| crystal | space group | case | functional | result |
|---|---|---|---|---|
| As1 N6 Sb1 | #146 | uniaxial strain ∥ [11$\bar{2}$0]: +1% | DFT (r2SCAN) | energy relative to the unstrained cell 0.287 meV/atom; uniaxial stress, positive in tension 0.815 GPa |
| InSbSeTe2 | C2/m | +2% uniaxial strain along [010] | MACE-MPA-0+D3(BJ) (machine-learned potential) | energy relative to the unstrained cell 1.557 meV/atom; uniaxial stress, positive in tension 0.831 GPa |
| Be1 S5 Zn4 | #119 | +1.2% (001) biaxial strain | PET-OMAD-S+D3(BJ) (machine-learned potential) | energy relative to the unstrained cell 1.588 meV/atom; mean in-plane stress, positive in tension 1.183 GPa |
| lithium niobate-type zinc metagermanate | - | uniaxial strain ∥ [11$\bar{2}$0]: +2%, transverse dimensions constant | rigid-ion Morse (force field) | energy relative to the unstrained cell 4.792 meV/atom; uniaxial stress, positive in tension 7.866 GPa |
| Ga5Al2As4Sb3 | R3m | -1.5% biaxial strain in the (10-10) plane, other dimensions held | DFT (r2SCAN) | energy relative to the unstrained cell 5.729 meV/atom; mean in-plane stress, positive in tension -2.502 GPa |
| Cd2Hg2SeS2Te | Pm | +2% uniaxial strain along [010] | DFT-PBEsol | energy relative to the unstrained cell 1.495 meV/atom; uniaxial stress, positive in tension 0.854 GPa |
| Ag1 Cl6 Cs2 Rh1 | #164 | +2% (10$\bar{1}$0) biaxial strain | PET-OMAD-S (machine-learned potential) | energy relative to the unstrained cell 1.395 meV/atom; mean in-plane stress, positive in tension 0.373 GPa |
| InGaAl4N3P3 | Cm | +3% uniaxial strain along [100], other dimensions held | DFT-PBEsol | energy relative to the unstrained cell 8.460 meV/atom; uniaxial stress, positive in tension 5.620 GPa |
| Mg1 Pd3 Sc2 | #123 | uniaxial strain ∥ [110]: +1.2% | mBEEF | energy relative to the unstrained cell 1.049 meV/atom; uniaxial stress, positive in tension 1.723 GPa |
| hexagonal boron nitride | - | uniaxial strain ∥ [1$\bar{1}$00]: +3.6%, transverse dimensions constant | GFN1-xTB (tight binding) | energy relative to the unstrained cell 29.39 meV/atom; uniaxial stress, positive in tension 27.15 GPa |
| Ag1 Cs3 K2 Sb2 | #166 | -1.5% (0001) biaxial strain | DFT-PBEsol | energy relative to the unstrained cell 2.326 meV/atom; mean in-plane stress, positive in tension -0.640 GPa |
| chalcopyrite copper aluminum ditelluride | - | -2.4% (001) biaxial strain | optB86b-vdW+U | energy relative to the unstrained cell 6.467 meV/atom; mean in-plane stress, positive in tension -1.597 GPa |
| Ca2 I1 N1 | #194 | biaxially strained by +3% in the (10$\bar{1}$0) plane, cell otherwise fixed | CHGNet 0.3.0 (machine-learned potential) | energy relative to the unstrained cell 12.91 meV/atom; mean in-plane stress, positive in tension 2.611 GPa |
| I4 Li1 Na2 Tl1 | #65 | -0.5% (010) biaxial strain | DFT-PBEsol | energy relative to the unstrained cell 0.260 meV/atom; mean in-plane stress, positive in tension -0.221 GPa |
| Hg4 Mg1 S1 Te4 | #44 | uniaxial strain ∥ [001]: -3% | DFT-PBEsol | energy relative to the unstrained cell 1.733 meV/atom; uniaxial stress, positive in tension -0.553 GPa |
| Ge1 Se3 Sn2 | #156 | -0.8% (11$\bar{2}$0) biaxial strain | DFT (r2SCAN) | energy relative to the unstrained cell 0.758 meV/atom; mean in-plane stress, positive in tension -0.533 GPa |